Compound, Symmetry, System, Functional, Remark, Result
orthorhombic Sc4GaN5(010) surface, #71, 4.5 Å thick film, r²SCAN, -, E_surf 1.16 J/m^2
trigonal Ti2HfCN2, #164, -, r2SCAN+SOC, -, formation enthalpy -1.64 eV/atom
In4AlSb5, I-4m2, "Te substituting for Sb (site 3 of 3), 20% Te", r²SCAN, -, unit-cell edge length a 4.653 angstrom; lattice parameter c 32.68 angstrom; average nearest-neighbor distance at the 4-coordinate dopant site 2.940 angstrom; ΔV/V (per-atom volumes) 4.107 %
eulytite (Bi4Si3O12), -, "Ti_Bi center, substitution level 1/8", GGA-PBEsol, -, substitution energy -2.43 eV
NbPd8, -, "(100)-oriented slab, approx. thickness: 8 Å, orientation: {110} (parent cubic basis), substitution: Ag for outermost Pd", GGA-PBEsol, -, average nearest-neighbor distance 2.667 angstrom; distance between the outermost atomic planes 7.146 angstrom; separation between a replacement atom and the closest atom in the rest of the thin film 2.771 angstrom
orthorhombic Pd3Cu13, #38, "neutral V_Pd center (next to 11 Cu and 1 Pd), 32-atom cell, Pd-rich growth conditions", HSE06, doubtful: it includes the strain energy of another functional's geometry, formation enthalpy 1.65 eV
hexagonal Na2TaVSe4(11-20) surface, #187, 3.5 Å thick film, r²SCAN, -, highest spin moment of any atom 1.987 μB
AgZnGaSe3, Cm, "neutral Ga-on-Ag antisite, 36-atom cell", HSE06, -, calculated largest energy gap near the Fermi level 1.314 eV; calculated energy of the lowest unoccupied state relative to the highest occupied state 1.314 eV